First-principles data

With HSE06 on r²SCAN geometries, we obtain for an In atom (bonded to 6 O; 3.96 Å from the defect) at interstitial H (charge -1; as H on metal; nearest metals Zn at 1.7 Å, In at 1.9 Å, Zn at 2.5 Å, Zn at 3.2 Å and In at 3.3 Å) in amorphous In-Zn oxide (In:Zn = 1:1) (remark: such values missed their lab check, which had only other elements; a learned potential made the glass; usually not the lowest form at this charge) a quadrupole coupling C_Q of ¹¹⁵In of -167 MHz. Calculations on the gas-phase dissociation Se(SMe)2 → Se(SMe) + SMe with ωB97M-V//ωB97X-D3(BJ) (remark: not checked against measurements) yield a bond dissociation energy at 0 K of 2.10 eV. With PBEsol, we obtain for brittle cleavage along a (0001) sheet of Ru solutes occupying Co lattice sites in cobalt (P6₃/mmc) (Γ_Ru = 4.78 nm⁻² (1 per 4 primitive 2D cells), cell charge q = 0, cleaved between atomic planes spaced by 1.98 Å) a traction (at a rigid opening of 0.25 Å) of 28.1 GPa, a traction (at a rigid opening of 0.45 Å) of 35.5 GPa, a traction (at a rigid opening of 0.54 Å) of 36.0 GPa, a traction (at a rigid opening of 0.65 Å) of 35.4 GPa, a traction (at a rigid opening of 0.9 Å) of 30.6 GPa and a traction (at a rigid opening of 1.4 Å) of 18.1 GPa. With r²SCAN, we obtain for cation–anion codoped Pca2₁ HfO₂ (La on 12.5% of cation sites, F on 6.25% of anion sites) (fully relaxed, single Hf₂₈La₄O₆₀F₄ SQS) (remark: not checked against measurements) a lattice constant a of 5.320 Å, a lattice constant b of 5.110 Å and a lattice constant c of 5.170 Å. With binary-encounter-Bethe (BEB) theory on Hartree-Fock orbitals with an ωB97M-V threshold, we obtain for gaseous Cu(acac)(C2H4) (name: (acetylacetonato)(ethylene)copper) (remark: not checked against measurements; Hartree-Fock's electronic state may differ from DFT's) an electron-impact ionization rate coefficient (Maxwellian electrons, kT = 2 eV) of 5.3e-16 m³/s, an electron-impact ionization rate coefficient (Maxwellian electrons, kT = 3 eV) of 3.6e-15 m³/s, an electron-impact ionization rate coefficient (Maxwellian electrons, kT = 5 eV) of 2.2e-14 m³/s and an electron-impact ionization rate coefficient (Maxwellian electrons, kT = 10 eV) of 1.2e-13 m³/s. With HSE06, we obtain for a substitutional aluminum impurity at the silicon site (Al_Si) in hafnon (hafnium silicate) (charge +1, spin 1, about C2 symmetry, nucleus: Si with 4 O at 1.62 to 1.63 Å, 3.27 Å from the atom with the most spin, mean of 2 alike) (remark: a lower, rearranged state exists) a net spin on the atom (in its Voronoi cell) of -0.002 electrons and a net p spin on the atom (in its PAW sphere) of -0.001 electrons. Calculations on a substitutional tin impurity at the zinc site (Sn_Zn) in indium gallium zinc oxide (R3m) (ordered approximant, 1e20 defects/cc, each with charge +2, excl. free-carrier scattering, directional avg.) with HSE06 (partly with r²SCAN force constants) + T-matrix and Boltzmann transport (remark: the same calculation in r2SCAN missed its lab check on dopants that give free carriers; the defect's scattering is probably a little low; the real, disordered material conducts heat much less well) yield a lattice thermal conductivity at 300 K (with only the defect's force-constant change) of 22.9 W/(m K). With r²SCAN+rVV10, we obtain for the reaction N-H* + Ru(EtCp)2 → N-Ru(EtCp)* + EtCpH (Ru(EtCp)2 = bis(ethylcyclopentadienyl)ruthenium) at a full inhibitor layer of butylamine (bound by BuNH2 → C4H11N*; 1.7 per nm²), less one molecule per cell, on amorphous Si3N4 with 4.3 NH2 and 4.3 NH per nm² (1.16 nm² cell) (remark: not checked against measurements; an unconfirmed saddle; its edge-sharing tetrahedra may be unusually reactive; one patch of a glass that a learned potential made; the slab has a lower form) a transition-state energy (relative to the separated reactants) of 1.67 eV, an activation barrier (from the adsorbed state) of 2.72 eV and a shift of the transition-state energy by the inhibitor (inhibited less uninhibited surface, each at its best site) of 0.06 eV. With r²SCAN ΔSCF on r²SCAN+rVV10 geometries, we obtain for a surface Ru atom (bonded to 6 Al and 4 Ru, and to Si and I of the adsorbate; 0.3 Å above the adsorbate-free surface's top heavy atom) beside reacted SiI4 (split into ISi (on Ru) and 3 × I (on Ru)) on bare RuAl(110) (coverage 1.00 per nm²) (remark: its lab check passed, but had no case like this; its calibration, in a metal, may not carry over; other products may be lower) a core-level Ru 3d5/2 binding energy (from the Fermi level, calibrated to one measured line) of 279.09 eV. Calculations on an oxygen vacancy (V_O) in the vicinity of the β-Ga₂O₃(2̄01)/amorphous Al₂O₃ interface (3.3 Å into the β-Ga2O3 from interface 1, total charge +1, reaction: H in the O vacancy → the vacancy + H on a nearby anion) with HSE06 (remark: one path at one site in one model; not checked against measurements) yield a forward barrier of 2.42 eV. With LAK on r²SCAN geometries, we obtain for an O atom (bonded to 1 In, 1 Ga and 1 Zn; 3.48 Å from the defect) at interstitial H (charge -1; as a hydroxyl; nearest metals Zn at 2.5 Å, Ga at 2.5 Å, In at 2.8 Å, Zn at 2.8 Å and In at 3.0 Å) in amorphous In-Ga-Zn-O (In:Ga:Zn = 2:2:1) (remark: such values missed their lab check; a learned potential made the glass; metals trap two of the electrons, and in HSE06 such forms are almost never as stable as charge +1) a quadrupole coupling C_Q of ¹⁷O of 5.07 MHz. Calculations on interstitial gallium (Gaᵢ) in cobalt disilicide (Fm3̄m) with RPBE (remark: not checked against measurements) yield a formation energy relative to that of Ga's most stable site (extreme Co-rich limit, where a native defect costs no energy) of 2.09 eV, a formation energy relative to that of Ga's most stable site (extreme Si-rich limit, where a native defect costs no energy) of 1.84 eV and a formation energy relative to that of Ga's most stable site (chemical potentials midway between their two extremes) of 1.86 eV. Calculations on an ordered monolayer of the phosphonic acid C18H39O3P (R-PO(OH)2 → RPO3* + H2, R = octadecyl) on bare Cu(111) (4.55 molecules per nm², 1 per cell) with optB88-vdW on rev-vdW-DF2 geometries (remark: this kind of calculation missed its lab check; such changes were mostly too negative; noisy by about 0.05 eV) yield a change in work function on coating of -1.07 eV. With ωB97M-V//ωB97X-D3(BJ), we obtain for the reaction RuO(OH)⁺(g) → RuO⁺(g) + OH(g) (remark: not checked against measurements; a ground state's spin is unsure) a dissociation energy at 0 K of 3.82 eV. With harmonic transition-state theory on rev-vdW-DF2, we obtain for H* + MoF₆* → HF* + MoF₅* on Si-terminated Mo₅Si₃(110) (remark: this method missed its lab check on barriers; a much lower path may exist; DFT didn't follow the whole path) a log10 of the forward rate constant in s⁻¹ (200 °C, per site at unit coverages) of -4.5, a log10 of the forward rate constant in s⁻¹ (300 °C, per site at unit coverages) of -1.5, a log10 of the forward rate constant in s⁻¹ (400 °C, per site at unit coverages) of 0.6 and a log10 of the backward rate constant in s⁻¹ (300 °C, per site at unit coverages) of -0.7. Calculations on the transition state for formation of BBr₂SiH₃ and HBr from BBr₃ and SiH₄ by homogeneous vapor-phase silylation (via the spin-singlet route) with ωB97X-D3(BJ) yield a magnitude of the imaginary frequency of 701 cm-1, a B-H distance (additional bond between the two reactants) of 1.44 Å, a B-H Mayer bond order (additional bond between the two reactants) of 0.23 and a total Hirshfeld charge on the first reactant's atoms of -0.14 e. Calculations on a surface Al atom (bonded to 3 O, and to Cl of the adsorbate; 0.2 Å below the adsorbate-free surface's top heavy atom) beside reacted SiCl4 (split into Cl2Si (on O) and 2 × Cl (on Al)) on bare a-Al₂O₃ surface (θ = 0.90 nm⁻²) with PBEsol ΔSCF on r²SCAN+rVV10 geometries (remark: its lab check passed, but had no case like this; one small patch, and a learned potential made the glass; its calibration, in a metal, may not carry over; other products may be lower) yield a core-level Al 2p3/2 binding energy (from the vacuum level of the adsorbate-free surface, calibrated to one measured line) of 80.39 eV. Calculations on an intermediate complex in the ligand exchange IrF₆ + Zn(C₂H₅)₂ → Ir(C₂H₅)F₅ + Zn(C₂H₅)F in the gas phase (quartet, whose only reacting bonds are the old Ir-F and the new Zn-F) with ωB97M-V//ωB97X-D3(BJ) (remark: not checked against measurements; strong spin-orbit coupling is left out) yield an enthalpy at 298 K relative to the separated reactants of -202.7 kJ/mol. With ωB97M-V//ωB97X-D3(BJ), we obtain for gaseous RhF4 (name: rhodium tetrafluoride) an electronic energy of the doublet relative to the quartet of 0.51 eV. With transition-state theory on optB88-vdW//r²SCAN+rVV10, we obtain for the reaction HfCp(NMe2)3 → C11H22HfN3* + H* (by C-H scission; HfCp(NMe2)3 = (cyclopentadienyl)tris(dimethylamido)hafnium) at a full inhibitor layer of hexafluoroacetylacetone (enol) (bound by Hhfac → C5HO2F6* + ½ H2; 2.0 per nm²), less one molecule per cell, on bare W(110) surface (A = 1.48 nm², P = 10 Pa) (remark: not checked against measurements; an unconfirmed saddle; with estimated vibrations) a Arrhenius activation energy of the reaction from the adsorbed state (250 °C) of 1.15 eV, a log10 of the rate constant of the reaction from the adsorbed state in s⁻¹ (250 °C) of 2.0, a log10 of the reverse rate constant in s⁻¹ (250 °C) of 0.2 and a log10 of the reaction probability per collision (250 °C) of 0.0. Calculations on a substitutional phosphorus impurity at the oxygen site (P_O) in magnesium oxide (Fm3̄m) (spin-polarized, total moment 1 μB at charge state +4 and 0 μB at charge state +3) with HISS (remark: it has rearranged away from the named sites; one charge is never the lowest (negative U); an unsure charge correction; this method missed its lab check) yield a transition level above valence band (+4/+3) of 1.83 eV and a transition level below conduction band (+4/+3) of 5.98 eV. With r²SCAN, we obtain for an O atom (bonded to 2 In and 2 Zn at 1.91 to 2.17 Å) in a-InZnO (In:Zn = 2:1) (no defects, quench #1) (remark: such values missed their lab check; a learned potential made the glass) a quadrupole coupling C_Q of ¹⁷O of -1.49 MHz and a field-gradient asymmetry η of 0.61. With r²SCAN+rVV10 with PBEsol's Born charges and ε∞, we obtain for Al-doped rutile TiO₂ with 1 Al replacing Ti and 1 interstitial H per 8 formula units (lowest-energy configuration found, (110) film under +2% biaxial strain, space group P1, ideal rutile axes with a ≤ b, single domain, constant strain, 0 K) (remark: this method missed its lab check; the cell is polar, so this may be a frozen ferroelectric's response; r2SCAN+rVV10 missed a lab check of how strain shifts anatase's soft mode; undoped rutile TiO2 comes out much too soft) a polarization induced by 1 MV/cm (normal to the film, in the softer sense) of 8.34 μC/cm² and an energy density stored at 1 MV/cm (normal to the film, in the softer sense) of 3.94 J/cm³. Calculations on a substitutional niobium impurity at the silicon site (Nb_Si) in quartz (silica) (P3₂21) (spin-polarized, total moment 2 μB at charge state -1 and 1 μB at charge state -2) with DD-r²SCAN (remark: one vibration describes it poorly; from an extrapolated curve; such values missed their lab check) yield a Huang Rhys factor (charge -2, from the geometry of charge -1) of 90. With scalar-relativistic LDA, we obtain for an isolated pair of neutral Be and As atoms (lowest electronic state found, spin-unrestricted) (remark: unlike r2SCAN's) a net number of unpaired spins (2 Å apart) of 1. Calculations on a zinc–oxygen divacancy (V_Zn–V_O) in wurtzite zinc oxide (charge 0, atom: O with 3 Zn at 1.88 to 1.89 Å, 2.1 Å from the defect) with r²SCAN yield a Bader charge of O (ground state) of -1.24 e and a change in the Bader charge of O (from the perfect crystal) of 0.03 e. With r²SCAN, we obtain for an In atom (neighbours O at 2.07, 2.13, 2.14, 2.18 and 2.21 Å; nearest metal In at 3.05 Å; 4.52 Å from the defect) at an O vacancy (charge +1; the missing O was bonded to 2 In and 2 Zn; nearest metals Zn at 2.0 Å, In at 2.1 Å, In at 2.3 Å, Zn at 2.4 Å and In at 3.2 Å) in amorphous In-Ga-Zn-O (In:Ga:Zn = 1:1:2) (remark: not checked against measurements; a learned potential made the glass; this method's Ga and In couplings were 30 to 70% too small in two measured radicals; the isotropic part lacks core polarization; this form is never the stable one in HSE06) an isotropic ¹¹⁵In hyperfine coupling of 117 MHz, a principal ¹¹⁵In hyperfine value (smallest in size) of 115 MHz, a principal ¹¹⁵In hyperfine value (middle in size) of 115 MHz and a principal ¹¹⁵In hyperfine value (largest in size) of 120 MHz. With r²SCAN on HSE06 geometries, we obtain for a silicon-on-carbon antisite defect (Si_C) in 4H-silicon carbide (4H polytype, charge +1, spin 1/2, on the quasi-cubic site of C, about C1 symmetry, nucleus: Si with 3 C at 1.85 to 1.88 Å and 1 Si at 2.20 Å, 2.2 Å from the atom with the most spin) a net spin on the atom (in its Voronoi cell) of 0.069 electrons. With HSE06 on r²SCAN geometries, we obtain for a Ga atom (neighbours O at 1.83, 1.88, 1.97, 2.01 and 2.04 Å; H at 2.05 Å; nearest metal Ga at 2.98 Å; 2.03 Å from the defect) at an O vacancy holding one H (charge 0; as H on metal; the missing O was bonded to 3 Ga; nearest metals Ga at 1.8 Å, Ga at 2.0 Å, Ga at 2.7 Å, Ga at 3.1 Å and Ga at 3.4 Å) in a-InGaO (In:Ga = 1:5) (remark: not checked against measurements; a learned potential made the glass; this method's Ga and In couplings were 30 to 70% too small in two measured radicals; the isotropic part lacks core polarization; this form is never the stable one in HSE06) an isotropic ⁶⁹Ga hyperfine coupling of 86.0 MHz, a principal ⁶⁹Ga hyperfine value (smallest in size) of 81.0 MHz, a principal ⁶⁹Ga hyperfine value (middle in size) of 82.0 MHz and a principal ⁶⁹Ga hyperfine value (largest in size) of 95.0 MHz. With r²SCAN + Landauer transport, we obtain for B at the [11̄0]-tilt Σ11 (113) symmetric grain boundary in fcc Rh (interstitial, 2.78 solute atoms/nm²) (remark: this method missed its lab check on pure metals' clean boundaries; may not be converged) a specific resistance added to the clean boundary's of 0.031 fΩ m², a specific resistance of 0.225 fΩ m², a mean electron reflection probability of 34.6 % and a Landauer conductance per area of 1.543 ×10¹⁵ S/m². With ωB97M-V//ωB97X-D3(BJ), we obtain for gaseous PH(NMe2) (name: (dimethylamido)hydridophosphorus) (remark: not checked against measurements) a vertical ionization energy of 6.79 eV, an adiabatic ionization energy of 6.64 eV, a vertical electron affinity of 0.11 eV, an adiabatic electron affinity of 0.73 eV and an anion vertical detachment energy of 1.18 eV. With ωB97X-D3(BJ), we obtain for the vapor-phase ligand metathesis of ZnCl₂ with Al(C₂H₅)₃ giving Zn(C₂H₅)Cl and Al(C₂H₅)₂Cl a reaction entropy at 298 K and 1 bar of 19.7 J/(mol K) and a zero-point contribution to the reaction enthalpy of 3.1 kJ/mol.